An Al atom (in CH3AlCl; bonded to C and Cl, and to N and Ti of the surface) of the adsorbed product of the step AlMe2Cl → AlMeCl* + Me* on clean TiN(100) surface (coverage 0.86 per nm²) was studied in r2SCAN ΔSCF on r2SCAN+rVV10 geometries (remark: not checked against measurements; the program warned about the relaxation's electronic state; the product may have lower forms), where its vacuum-referenced Al 2p3/2 BE shift (adsorbate-free substrate's work function added) from the vapor-phase Me2AlCl value for Al with bonds to 2 C and Cl equals -4.77 eV, its initial-state part of the Al 2p3/2 shift (relative to Al bonded to 2 C and Cl in gaseous AlMe2Cl, after adding the adsorbate-free surface's work function) equals -1.39 eV and its final-state (screening) part of the Al 2p3/2 shift (relative to Al bonded to 2 C and Cl in gaseous AlMe2Cl, after adding the adsorbate-free surface's work function) equals -3.38 eV. Within HSE06 ΔSCF on r2SCAN+rVV10 geometries, a surface Al atom (bonded to 3 N and F; 1.8 Å below the adsorbate-free surface's top heavy atom; one of 2 alike) beside intact adsorbed SiH4 on partially F-terminated AlN(0001) (three F to every four top Al atoms) (coverage 1.00 per nm²) (remark: its lab check passed, but had no case like this; the slab has an unscreened polarization field; the slab's own field lowers the top's lines by roughly 0.55 eV against the substrate's; a bond of the surface opens) is found to have an EB(Al 2p3/2) − EB(substrate Al 2p3/2) of 0.89 eV. Within HSE06 ΔSCF on r2SCAN+rVV10 geometries, a surface Al atom (bonded to 5 O, and to O of the adsorbate; 0.2 Å below the adsorbate-free surface's top heavy atom; one of 2 alike) beside reacted acetic acid (split into C2H3O2 (on Al) and H (on O)) on pristine α-Al2O3(1-102) (coverage 0.82 per nm²) (remark: other products may be lower) is found to have an EB(Al 2p3/2) − EB(substrate Al 2p3/2) of 0.19 eV. Within PBEsol ΔSCF on r2SCAN+rVV10 geometries, a surface Al atom (bonded to 6 Ru and 3 Al, and to 2 C of the adsorbate; 0.2 Å below the adsorbate-free surface's top heavy atom) beside intact adsorbed RuCp2 on bare RuAl(110) (coverage 1.00 per nm²) (remark: its lab check passed, but had no case like this; partly dissociated, with a bond stretched by over 18%; at best metastable, as a reacted form is lower) is found to have an EB(Al 2p3/2) − EB(substrate Al 2p3/2) of 0.36 eV. An Al atom (bonded to 3 Cl, and to O of the surface) of intact adsorbed AlCl3 on α-cristobalite SiO2(101) with 4.9 Si-H per nm² (coverage 0.61 per nm²) was studied in PBEsol ΔSCF on r2SCAN+rVV10 geometries (remark: not checked against measurements), where its Al 2p3/2 binding energy shift relative to Al bonded to 3 Cl in gas-phase AlCl3 equals -2.01 eV. Within PBEsol ΔSCF on r2SCAN+rVV10 geometries, an Al atom (in C6H18AlN3; bonded to 3 N, and to Ge of the surface) of reacted Al(NMe2)3 (inserted into a surface Ge-Si bond) on (100)-oriented Si0.5Ge0.5 in the 2×1 dimer reconstruction with one chemisorbed H at every dimer atom (coverage 0.82 per nm²) (remark: not checked against measurements; one random arrangement of the alloy; other products may be lower) is found to have a core-level Al 2p3/2 binding-energy shift (relative to Al bonded to 3 N in gaseous Al(NMe2)3) of -1.01 eV. Within PBEsol ΔSCF on r2SCAN+rVV10 geometries, an Al atom (in C2H6Al; bonded to 2 C, and to 2 Ge of the surface) of the adsorbed product of the step AlMe3 → AlMe2* + Me* on bare Ge(100), with buckled dimers (p(2×2)) (coverage 0.78 per nm²) (remark: not checked against measurements; the product may have lower forms) is found to have an Al 2p3/2 XPS binding energy relative to that of Al with 3 C neighbours in trimethylaluminium vapour of -2.10 eV. Within r2SCAN ΔSCF on r2SCAN+rVV10 geometries, an Al atom (in C4H10AlO; bonded to O and C, and to 2 Ir of the surface) of the adsorbed product of the step AlMe2(OiPr) → AlMe(OiPr)* + Me* on bare Ir(111) (coverage 0.98 per nm²) (remark: not checked against measurements; the product may have lower forms) is found to have a core-level Al 2p3/2 binding-energy shift (relative to Al bonded to O and 2 C in gaseous AlMe2(OiPr), after adding the adsorbate-free surface's work function) of -1.44 eV, an initial-state part of the Al 2p3/2 shift (relative to Al bonded to O and 2 C in gaseous AlMe2(OiPr), after adding the adsorbate-free surface's work function) of 1.56 eV and a final-state (screening) part of the Al 2p3/2 shift (relative to Al bonded to O and 2 C in gaseous AlMe2(OiPr), after adding the adsorbate-free surface's work function) of -3.00 eV. An Al atom (bonded to 2 C, and to 3 Co of the surface) of intact adsorbed AlEt3 on pristine Co(0001) (coverage 1.19 per nm²) was studied in PBEsol ΔSCF on r2SCAN+rVV10 geometries (remark: not checked against measurements; partly dissociated, with a bond stretched by over 18%; at best metastable, as a reacted form is lower), where its core-level Al 2p3/2 binding-energy shift (relative to Al bonded to 3 C in gaseous AlEt3, after adding the adsorbate-free surface's work function) equals -1.44 eV. Within HSE06 ΔSCF on r2SCAN+rVV10 geometries, an Al atom (in AlCl; bonded to Cl, and to 3 N of the surface) of reacted AlCl3 (split into AlCl (on N) and 2 × Cl (on Si)) on bare β-Si3N4(10-10) (coverage 0.76 per nm²) (remark: not checked against measurements; other products may be lower) is found to have an Al 2p3/2 binding energy shift relative to Al bonded to 3 Cl in gas-phase AlCl3 of -2.41 eV. Within PBEsol ΔSCF on r2SCAN+rVV10 geometries, an Al atom (bonded to 3 Cl, and to 2 O of the surface) of intact adsorbed AlCl3 on (0001) face of wurtzite-structure ZnO after hydroxylation, carrying 5.6 OH bridges per nm² (coverage 0.92 per nm²) (remark: not checked against measurements; the slab has an unscreened polarization field; partly dissociated, with a bond stretched by over 18%; at best metastable, as a reacted form is lower; a bond of the surface opens) is found to have an Al 2p3/2 binding energy shift relative to Al bonded to 3 Cl in gas-phase AlCl3 of -4.76 eV. An Al atom (bonded to 2 C and Cl, and to N of the surface) of intact adsorbed AlMe2Cl on distorted, bare (100) slab of cubic TaN (coverage 0.65 per nm²) was studied in RPBE ΔSCF on r2SCAN+rVV10 geometries (remark: not checked against measurements; the thin slab distorts; the surface is metastable, as it has a lower form; the slab is probably too thin, so it may be 0.4 eV off), where its vacuum-referenced Al 2p3/2 BE shift (adsorbate-free substrate's work function added) from the vapor-phase Me2AlCl value for Al with bonds to 2 C and Cl equals -3.00 eV. Within PBEsol ΔSCF on r2SCAN+rVV10 geometries, an Al atom (in C2H6Al; bonded to 2 C, and to 2 O of the surface) of the adsorbed product of the step AlMe3 → AlMe2* + Me* on W(110)-(2×1) with 0.5 ML of O in threefold hollow sites (coverage 0.88 per nm²) (remark: not checked against measurements; the product may have lower forms) is found to have a core-level Al 2p3/2 binding-energy shift (relative to Al bonded to 3 C in gaseous AlMe3, after adding the adsorbate-free surface's work function) of -0.92 eV.